Computed values

With r2SCAN+rVV10//rev-vdW-DF2, we obtain for SiH3SiHSiH3/Si-terminated NiSi2(111) with an Ni precoverage of 15.6 nm⁻² (surface cell area 1.15 nm²) (remark: the same calculation in rev-vdW-DF2 missed its lab check on clean surfaces; the surface itself rearranges; an adsorbate has partly split; an adsorbed state may be short-lived) an E_f (vs. SiH4(g), H2(g)) of -3.51 eV and a weakening of adsorption relative to the clean surface (positive if weaker) of -2.61 eV.
Calculations on C2H5 adsorbed on Rh(111) with a precoverage of 3.0 CH2CHCH2 nm⁻² (surface cell area 1.01 nm²) with RPBE//rev-vdW-DF2 (remark: the same calculation in rev-vdW-DF2 missed its lab check on clean surfaces) yield an E_f (vs. CH4(g), H2(g)) of 2.18 eV and a weakening of adsorption relative to the clean surface (positive if weaker) of 0.43 eV.
With RPBE//rev-vdW-DF2, we obtain for CH3CH2O adsorbed on Ir(111) precovered with 1.9 (EtCp) per nm² (1.61 nm² cell) (remark: the same calculation in rev-vdW-DF2 missed its lab check on clean surfaces) an energy of formation from CH4(g), H2O(g) and H2(g) of 2.82 eV.
Calculations on OH adsorbed on Mo(321) precovered with 6.3 Br per nm² (1.11 nm² cell) with RPBE//rev-vdW-DF2 (remark: the same calculation in rev-vdW-DF2 missed its lab check on clean surfaces) yield an E_f (vs. H2O(g), H2(g)) of -0.82 eV and a weakening of adsorption relative to the clean surface (positive if weaker) of 0.63 eV.
With HISS, we obtain for interstitial H near the SiO2/Si0.5Ge0.5(001) interface, with the Si0.5Ge0.5 strained to Si (0.6 Å into the amorphous SiO2 from interface 1, bonded to 2 Si at charge +1, bonded to 1 Si at charge -1, Fermi level at the VBM of Si0.5Ge0.5, against H2 molecules) (remark: one site in one model; its rebonding leaves an atom further out short of a bond; not checked against measurements) an E_f (q = 0) of 1.40 eV and an E_f (q = -1) of 1.76 eV.
With RPBE//rev-vdW-DF2, we obtain for Pt(PF3) adsorbed on Si-terminated PtSi(011) (axes b < a < c) precovered with 12.7 Pt per nm² (surface cell area 1.58 nm²) (remark: the same calculation in rev-vdW-DF2 missed its lab check on clean surfaces; the surface itself rearranges; the layer rearranges into a lower form than its reference; an adsorbed state may be short-lived; the layer is metastable) an energy of formation from Pt(s), HF(g), PH3(g) and H2(g) of -2.22 eV and a weakening of adsorption relative to the clean surface (positive if weaker) of 0.17 eV.
Calculations on interstitial O near the SiO2/Si0.75Ge0.25(001) interface, with the Si0.75Ge0.25 strained to Si (0.9 Å into the Si0.75Ge0.25 from interface 2, bonded to 2 Si at charge 0, Fermi level at the VBM of Si0.75Ge0.25, against O2 molecules) with HISS (remark: one site in one model; the defect moves or rebonds away from this site; not checked against measurements) yield an E_f (q = 0) of -3.98 eV.
Calculations on substitutional Ti at the Si site near the interface between SiO2 and the polar faces of 4H-SiC (1.3 Å into the 4H-SiC from interface 2, the C face, (000-1), of 4H-SiC against SiO2, at a site bonded to 4 C, Fermi level at the VBM of 4H-SiC, against hcp Ti and Si) with HISS (remark: one site in one model; includes a wider rearrangement of the stack; not converged with the cell's size; its depth differs with its charge; a hybrid's energy for a metal is a doubtful reference; not checked against measurements) yield an E_f (q = -3) of 11.70 eV.
With RPBE//rev-vdW-DF2, we obtain for SiCl/Si-terminated Mo3Si(110) with an Cl precoverage of 4.4 nm⁻² (surface cell area 1.35 nm²) (remark: the same calculation in rev-vdW-DF2 missed its lab check on clean surfaces) an energy of formation from SiH4(g), HCl(g) and H2(g) of -1.17 eV and a weakening of adsorption relative to the clean surface (positive if weaker) of -0.08 eV.
With r2SCAN, we obtain for N_O near the a-Al2O3/a-InGaZnO4 interface (0.6 Å into the amorphous InGaZnO4 from interface 2, at a site bonded to 1 Al + 1 Ga + 1 In, Fermi level at the VBM of amorphous InGaZnO4, against N2 molecules and O2 molecules) (remark: one site in one model; not converged with the cell's size; not checked against measurements) an E_f (q = +1) of 3.68 eV.
Calculations on Si_i near the SiO2/Si3N4 interface (2.4 Å into the amorphous Si3N4 from interface 1, bonded to 2 N + 1 O + 1 Si at charge +2, bonded to 2 N + 1 Si at charge -2, Fermi level at the VBM of amorphous Si3N4, against Si) with HSE06 (remark: one site in one model; includes a wider rearrangement of the stack; the defect moves or rebonds away from this site; its depth differs with its charge; not checked against measurements) yield an E_f (q = -1) of 5.06 eV and an E_f (q = -2) of 8.33 eV.
With r2SCAN, we obtain for an interstitial H atom near the interface of an Al2O3 layer on Si(001) (3.7 Å into the Si from interface 1, the upper (001) face of Si against Al2O3, bonded to 2 Si at charge +1, bonded to 1 Si at charge -1, Fermi level at the VBM of Si, against H2 molecules) (remark: one site in one model; its depth differs with its charge; not checked against measurements) an E_f (q = +1) of 0.91 eV.
With HSE06, we obtain for oxygen vacancy (V_O) close to the interface between amorphous La2O3 and amorphous HfO2 (4.3 Å from interface 1 in a-HfO2, coordinated by 3 Hf, EF at the a-La2O3 VBM, chemical potential referenced to O2 molecules) (remark: one site in one model; a nearby site is lower; a lower state of another sort isn't counted; includes a wider rearrangement of the stack; a lower structure may be missing; not checked against measurements) an E_f (q = +2) of 0.99 eV.
With DD-PBE0, we obtain for F_O in amorphous In-Ga-Zn-O (In:Ga:Zn = 1:1:2) (O site, pre-defect bonds 1.84/1.88 Å to Ga and 1.97 Å to Zn, EF = EC, vs. ½F2 and ½O2) (remark: a learned potential made the glass; not checked against measurements; one site in one model; includes a lasting rearrangement of the glass) an E_f (q = +1) of -0.34 eV.
With rev-vdW-DF2, we obtain for AlH(N(CH3)2) adsorbed on Al-terminated D023-ZrAl3(110) (remark: this method missed its lab check) an energy of formation from Al(s), CH4(g), NH3(g) and H2(g) of 0.26 eV.
With rev-vdW-DF2, we obtain for Ta(N(CH3)2) adsorbed on Al-terminated Al3Ta(110) precovered with 17.2 Al per nm² (surface cell area 1.4 nm²) (remark: this method missed its lab check on clean surfaces; the surface itself rearranges; an adsorbed state may be short-lived) an energy of formation from Ta(s), CH4(g), NH3(g) and H2(g) of 2.15 eV and a weakening of adsorption relative to the clean surface (positive if weaker) of -0.31 eV.
With rev-vdW-DF2, we obtain for CH3C(CH)O* on Al-terminated NiAl(100) (remark: this method missed its lab check) an energy of formation from CH4(g), H2O(g) and H2(g) of 0.93 eV.
With rev-vdW-DF2, we obtain for CH2 on the Si-terminated RhSi(011) surface (MnP type, axes b < a < c) with a precoverage of 12.6 Si per nm² (surface cell area 1.58 nm²) (remark: this method missed its lab check on clean surfaces; the search may have missed a lower arrangement of the layer) an E_f (vs. CH4(g), H2(g)) of 0.18 eV and a weakening of adsorption relative to the clean surface (positive if weaker) of -0.73 eV.
Calculations on Cp adsorbed on Ni-terminated δ-Ni2Si(100) (axes b < a < c) precovered with 15.3 Si per nm² (surface cell area 1.05 nm²) with RPBE//rev-vdW-DF2 (remark: the same calculation in rev-vdW-DF2 missed its lab check on clean surfaces) yield an E_f (vs. CH4(g), H2(g)) of 6.79 eV and a weakening of adsorption relative to the clean surface (positive if weaker) of 0.63 eV.
With r2SCAN+rVV10//rev-vdW-DF2, we obtain for CH3C on the (101) face of Al/Cu-terminated θ-CuAl2 (remark: the same calculation in rev-vdW-DF2 missed its lab check) an E_f (vs. CH4(g), H2(g)) of 2.60 eV.
Calculations on CH3C(CH)OH adsorbed on Al/Cu-terminated η2-CuAl(001) (axes b < c < a) with RPBE//rev-vdW-DF2 (remark: the same calculation in rev-vdW-DF2 missed its lab check; some starts fell apart, so it may be short-lived) yield an energy of formation from CH4(g), H2O(g) and H2(g) of 3.55 eV.
With rev-vdW-DF2, we obtain for SiH2CH3 adsorbed on the Cl-precovered (8.0 nm⁻²), Si-terminated (112) surface of tetragonal WSi2 (surface cell area 1.24 nm²) (remark: this method missed its lab check on clean surfaces; the surface itself rearranges; the layer rearranges into a higher form than its reference, and a lower one may exist; the layer has a lower arrangement that the search missed; may include a further rebuilding of the surface) an energy of formation from CH4(g), SiH4(g) and H2(g) of 0.05 eV.
Calculations on interstitial oxygen near the interface between amorphous SiO2 and amorphous InGaZnO4 in model 2 (6.3 Å into the amorphous InGaZnO4 from interface 2, bonded to 1 Ga + 1 In + 1 Zn at charge +2, bonded to 1 Ga + 1 In + 1 Zn at charge -2, Fermi level at the VBM of amorphous InGaZnO4, against O2 molecules) with HISS (remark: one site in one model; not checked against measurements) yield an E_f (q = +2) of -1.77 eV and an E_f (q = +1) of -0.54 eV.
With r2SCAN, we obtain for N on O's site near the interface of SiO2 on Si(001) (1.3 Å into the amorphous SiO2 from interface 2, at a site bonded to 2 Si, Fermi level at the VBM of Si, against N2 molecules and O2 molecules) (remark: one site in one model; includes a wider rearrangement of the stack; not checked against measurements) an E_f (q = +1) of 5.33 eV, an E_f (q = 0) of 5.14 eV and an E_f (q = -1) of 4.23 eV.
With HSE06 (relaxed in HSE06), we obtain for an H interstitial in amorphous In-Ga-Sn-Zn-O with atomic ratio In:Ga:Sn:Zn = 2:1:1:2 (mean over sites, EF = E_CBM, vs. ½H2) (remark: a learned potential made the glass; not checked against measurements; some of its traps are shallow in r2SCAN, and may ionise in a larger cell) an E_f (q = -1) of 0.76 eV.
Calculations on SiHI2 adsorbed on Si-terminated IrSi(011) (axes b < a < c) precovered with 7.6 Si per nm² (1.57 nm² cell) with r2SCAN+rVV10//rev-vdW-DF2 (remark: the same calculation in rev-vdW-DF2 missed its lab check on clean surfaces) yield an energy of formation from HI(g), SiH4(g) and H2(g) of -4.02 eV.
Calculations on a Si vacancy near the relaxed Si0.25Ge0.75(001)/SiO2 interface (0.2 Å into the amorphous SiO2 from interface 1, at a site bonded to 2 O + 2 Si, Fermi level at the VBM of Si0.25Ge0.75, against Si) with HISS (remark: one site in one model; the defect moves or rebonds away from this site; includes a wider rearrangement of the stack; not converged with the cell's size; not checked against measurements) yield an E_f (q = -2) of 4.03 eV.
Calculations on an H at an O vacancy site in amorphous In Y oxide with In and Y in the atomic ratio 5:1 (mean over sites, Fermi level at the conduction band minimum, against ½O2 and ½H2) with HSE06 (remark: a learned potential made the glass; not checked against measurements; some of its traps are shallow in r2SCAN, and may ionise in a larger cell) yield an E_f (q = -1) of 4.69 eV.
With HISS, we obtain for V_N near the SiO2/GaN(1-100) interface (1.7 Å into the GaN from interface 1, at a site bonded to 4 Ga, Fermi level at the VBM of GaN, against N2 molecules) (remark: one site in one model; includes a wider rearrangement of the stack; not checked against measurements) an E_f (q = +3) of -1.39 eV and an E_f (q = -1) of 7.48 eV.
Calculations on a Si vacancy near the interface of Si4O5N2 on Si(001) (1.0 Å into the Si from interface 1, at a site bonded to 1 O + 3 Si, Fermi level at the VBM of Si, against Si) with r2SCAN (remark: one site in one model; a nearby site is lower; a lower state of another sort isn't counted; not converged with the cell's size; not checked against measurements) yield an E_f (q = -2) of 5.19 eV.
With HSE06+D3(BJ), we obtain for H at an interstitial site near the interface between the WS2 monolayer and its amorphous HfO2 overlayer (0.4 Å into the monolayer WS2 from interface 2, bonded to 1 O at charge +1, bonded to 1 Hf at charge -1, Fermi level at the VBM of monolayer WS2, against H2 molecules) (remark: one site in one model; not checked against measurements) an E_f (q = 0) of 1.77 eV and an E_f (q = -1) of 3.01 eV.
With r2SCAN+rVV10//rev-vdW-DF2, we obtain for Cp adsorbed on Mo/Si-terminated tetragonal MoSi2(110) (remark: the same calculation in rev-vdW-DF2 missed its lab check) an E_f (vs. CH4(g), H2(g)) of 5.55 eV.